Calculated properties

At the r2SCAN + spin-orbit coupling level, p-type conduction in B3 zinc oxide (remark: The undoped crystal's own electrons and holes change the coefficient by 10 μV/K or more up to 10¹⁸ per cm³ at 900 K, and the second set's often at heavier doping and lower temperature too. Those values hang on the gap, and on giving electrons and holes the same relaxation time. r2SCAN usually makes a gap too narrow. HSE06 gives these bands a gap of 2.39 eV) shows a Seebeck coefficient at 600 K and a carrier concentration of 1e+18 cm⁻³ of 762 μV K⁻¹, a Seebeck coefficient at 600 K and a carrier concentration of 1e+19 cm⁻³ of 564 μV K⁻¹, a Seebeck coefficient at 600 K and a carrier concentration of 1e+20 cm⁻³ of 367 μV K⁻¹ and a Seebeck coefficient at 600 K and a carrier concentration of 1e+21 cm⁻³ of 180 μV K⁻¹.
According to r2SCAN + spin-orbit coupling, mobile electrons in monoclinic ZrTiSe₄ (P2/m) (remark: The undoped crystal's own electrons and holes change the coefficient by 10 μV/K or more up to 10²⁰ per cm³ at 300 K, up to 10²⁰ at 600 K and up to 10²¹ at 900 K, and the second set's often at heavier doping and lower temperature too. Those values, of which some even have their sign reversed, hang on the overlap, and on giving electrons and holes the same relaxation time. r2SCAN can close a real gap. HSE06 gives these bands a gap of 0.23 eV) has a Seebeck coefficient at 600 K and a carrier concentration of 1e+18 cm⁻³ of 22 μV K⁻¹, a Seebeck coefficient at 600 K and a carrier concentration of 1e+19 cm⁻³ of 15 μV K⁻¹, a Seebeck coefficient at 600 K and a carrier concentration of 1e+20 cm⁻³ of -52 μV K⁻¹ and a Seebeck coefficient at 600 K and a carrier concentration of 1e+21 cm⁻³ of -121 μV K⁻¹.
At the r2SCAN + spin-orbit coupling level, electrons in ScAlTeO6 (P-31c) shows a Seebeck coefficient at 600 K and a carrier concentration of 1e+18 cm⁻³ of -710 μV K⁻¹, a Seebeck coefficient at 600 K and a carrier concentration of 1e+19 cm⁻³ of -512 μV K⁻¹, a Seebeck coefficient at 600 K and a carrier concentration of 1e+20 cm⁻³ of -316 μV K⁻¹ and a Seebeck coefficient at 600 K and a carrier concentration of 1e+21 cm⁻³ of -137 μV K⁻¹.
At the r2SCAN + spin-orbit coupling level, p-type conduction in hexagonal BaHgSn (P6₃/mmc) (remark: The undoped crystal's own electrons and holes change the coefficient by 10 μV/K or more up to 10²⁰ per cm³ at 300 K, up to 10²⁰ at 600 K and up to 10²⁰ at 900 K, and the second set's often at heavier doping and lower temperature too. Those values, of which some even have their sign reversed, hang on the overlap, and on giving electrons and holes the same relaxation time. r2SCAN can close a real gap. HSE06 gives these bands no gap) shows a Seebeck coefficient at 600 K and a carrier concentration of 1e+18 cm⁻³ of -19 μV K⁻¹, a Seebeck coefficient at 600 K and a carrier concentration of 1e+19 cm⁻³ of -17 μV K⁻¹, a Seebeck coefficient at 600 K and a carrier concentration of 1e+20 cm⁻³ of 1 μV K⁻¹ and a Seebeck coefficient at 600 K and a carrier concentration of 1e+21 cm⁻³ of 44 μV K⁻¹.
According to r2SCAN + spin-orbit coupling, mobile electrons in tetragonal Ca₃Ti₂O₇ (I4/mmm) has a Seebeck coefficient at 600 K and a carrier concentration of 1e+18 cm⁻³ of -604 μV K⁻¹, a Seebeck coefficient at 600 K and a carrier concentration of 1e+19 cm⁻³ of -407 μV K⁻¹, a Seebeck coefficient at 600 K and a carrier concentration of 1e+20 cm⁻³ of -215 μV K⁻¹ and a Seebeck coefficient at 600 K and a carrier concentration of 1e+21 cm⁻³ of -55 μV K⁻¹.
According to r2SCAN + spin-orbit coupling, mobile electrons in triclinic MgAl₂Si₆O₁₆ (P1) has a Seebeck coefficient at 600 K and a carrier concentration of 1e+18 cm⁻³ of -502 μV K⁻¹, a Seebeck coefficient at 600 K and a carrier concentration of 1e+19 cm⁻³ of -306 μV K⁻¹ and a Seebeck coefficient at 600 K and a carrier concentration of 1e+20 cm⁻³ of -130 μV K⁻¹.
At the HSE06 + spin-orbit coupling level, mobile electrons in triclinic Sr₂CrN₃ (P-1) shows a Seebeck coefficient at 600 K and a carrier concentration of 1e+18 cm⁻³ of -670 μV K⁻¹, a Seebeck coefficient at 600 K and a carrier concentration of 1e+19 cm⁻³ of -472 μV K⁻¹, a Seebeck coefficient at 600 K and a carrier concentration of 1e+20 cm⁻³ of -278 μV K⁻¹ and a Seebeck coefficient at 600 K and a carrier concentration of 1e+21 cm⁻³ of -107 μV K⁻¹.
At the r2SCAN + spin-orbit coupling level, mobile electrons in hexagonal Rb₂TiSi₃O₉ (P6₃/m) (remark: The electrons are so heavy that they may hop rather than move in bands, which the calculation assumes) shows a Seebeck coefficient at 600 K and a carrier concentration of 1e+18 cm⁻³ of -848 μV K⁻¹, a Seebeck coefficient at 600 K and a carrier concentration of 1e+19 cm⁻³ of -650 μV K⁻¹, a Seebeck coefficient at 600 K and a carrier concentration of 1e+20 cm⁻³ of -451 μV K⁻¹ and a Seebeck coefficient at 600 K and a carrier concentration of 1e+21 cm⁻³ of -250 μV K⁻¹.